Computed values

Y2NiAl4Si2 in I4/mmm, #139
functional: GGA-PBEsol
remark: doubtful
density of states within about 0.2 eV of the Fermi level: 0.352 states/eV per atom

BaCaIrGa in R3m, #160
functional: r2SCAN+D3(BJ)-ATM+SOC
density of states within about 0.2 eV of the Fermi level: 0.652 states/eV per atom
mean Fermi velocity: 2.735 10⁵ m/s

CoGe2, thin (100)-oriented layer, roughly 7 Å in thickness, outermost Co sites occupied by Ir
functional: HISS+SOC
density of states within about 0.2 eV of the Fermi level: 0.336 states/eV per atom

SrAu2AgZn2 in P-3m1, #164
functional: LDA
density of states within about 0.2 eV of the Fermi level: 0.388 states/eV per atom

(11-20) PdNiCuIn2 surface in P3m1, #156, 8.6 Å slab
functional: HSE06
remark: doubtful
density of states within about 0.2 eV of the Fermi level: 0.418 states/eV per atom

Cr3C in Pnma, (010) surface, 16.5 Å film
functional: r²SCAN
density of states within about 0.2 eV of the Fermi level: 0.853 states/eV per atom

(0 1 0) Y5ZrN6 surface in C2/m, #12, 10.2 Å slab
functional: HSE06
density of states within about 0.2 eV of the Fermi level: 0.218 states/eV per atom

(1 0 1) Ca5Ag4Zn surface in P4/mmm, #123, 3.6 Å slab
functional: r²SCAN
density of states within about 0.2 eV of the Fermi level: 0.615 states/eV per atom

SrGe, thin (001)-oriented layer, roughly 10 Å in thickness, outermost Sr sites occupied by Ca
functional: SCAN+rVV10
density of states within about 0.2 eV of the Fermi level: 0.336 states/eV per atom

(11-20) Sc3Zr surface in P-6m2, #187, 8.1 Å slab
functional: GGA-PBEsol
density of states within about 0.2 eV of the Fermi level: 1.779 states/eV per atom

Y3PtGa3Sn2 in P-62m, #189
functional: optB88-vdW
density of states within about 0.2 eV of the Fermi level: 0.456 states/eV per atom

(1 0 0) ordered CdSe0.5Te0.5 surface in P4/nmm, #129, 6.2 Å slab
functional: SCAN+rVV10
density of states within about 0.2 eV of the Fermi level: 0.307 states/eV per atom

CaPdGa2Ge in I4mm, (100) surface, 4.1 Å film
functional: r2SCAN+SOC
remark: doubtful
density of states within about 0.2 eV of the Fermi level: 0.426 states/eV per atom

(0001) MnFe2Ni2 surface in R-3m, #166, 4.0 Å slab
functional: LDA
density of states within about 0.2 eV of the Fermi level: 1.490 states/eV per atom
spin polarisation near the Fermi level: -80.70 %
largest spin moment on one atom: 3.315 μB

Ta8Mo in I4/mmm
functional: vdW-DF-C09
density of states within about 0.2 eV of the Fermi level: 1.189 states/eV per atom

(11-20) TaMo2CN2 surface in P-6m2, #187, 7.2 Å slab
functional: optB88-vdW
density of states within about 0.2 eV of the Fermi level: 0.498 states/eV per atom

NbPdZn2, (110) film, about 8 Å thick (on the ordered crystal's own axes)
functional: GGA-PBEsol
density of states within about 0.2 eV of the Fermi level: 0.688 states/eV per atom

La2Rh2Pd in P4/mbm, (101) surface, 12.0 Å film
functional: GGA-PBEsol
density of states within about 0.2 eV of the Fermi level: 0.474 states/eV per atom

Pt2Sn5 in R-3m, (10-11) surface, 11.7 Å film
functional: OFR2
density of states within about 0.2 eV of the Fermi level: 0.444 states/eV per atom

(11-20) Cr2NbMoN4 surface in P3m1, #156, 4.2 Å slab
functional: r²SCAN
density of states within about 0.2 eV of the Fermi level: 0.702 states/eV per atom

FeCo4 in R-3m, (0001) surface, 8.0 Å film
functional: GGA-PBEsol
density of states within about 0.2 eV of the Fermi level: 1.030 states/eV per atom
spin polarisation near the Fermi level: -68.50 %
largest spin moment on one atom: 2.646 μB

(1 0 0) Ta4W4Mo3 surface in C2/m, #12, 14.3 Å slab
functional: GGA-PBEsol
density of states within about 0.2 eV of the Fermi level: 0.710 states/eV per atom

(1 1 0) MgNb2Rh3 surface in P4/mmm, #123, 4.1 Å slab
functional: HISS
remark: doubtful
density of states within about 0.2 eV of the Fermi level: 0.559 states/eV per atom

(11-20) HfAgZn surface in P-6m2, #187, 9.0 Å slab
functional: HSE06
density of states within about 0.2 eV of the Fermi level: 0.744 states/eV per atom

Ti6Ta2Mo in P-3, (11-20) surface, 3.9 Å film
functional: GGA-PBEsol
density of states within about 0.2 eV of the Fermi level: 1.303 states/eV per atom

(1 0 0) YScAs surface in P4/nmm, #129, 6.1 Å slab
functional: r²SCAN
density of states within about 0.2 eV of the Fermi level: 1.185 states/eV per atom

(10-10) PtCu2 surface in P-3m1, #164, 9.2 Å slab
functional: GGA-PBEsol
density of states within about 0.2 eV of the Fermi level: 0.533 states/eV per atom

(0 1 0) LaN2 surface in C2/c, #15, 6.1 Å slab
functional: optPBE-vdW
density of states within about 0.2 eV of the Fermi level: 0.550 states/eV per atom

Hf2RuAu6 in C2/m, (001) surface, 18.5 Å film
functional: HSE06
density of states within about 0.2 eV of the Fermi level: 0.245 states/eV per atom

(11-20) CuZnTe2 surface in P3m1, #156, 8.3 Å slab
functional: GGA-PBEsol
density of states within about 0.2 eV of the Fermi level: 0.466 states/eV per atom

SrAuBi2, (100) film, about 7 Å thick (on the ordered crystal's own axes), with Ca for the outermost Sr
functional: BEEF-vdW
density of states within about 0.2 eV of the Fermi level: 0.596 states/eV per atom

(10-10) Ti3TaSn2 surface in P-3m1, #164, 16.1 Å slab
functional: r²SCAN
density of states within about 0.2 eV of the Fermi level: 0.815 states/eV per atom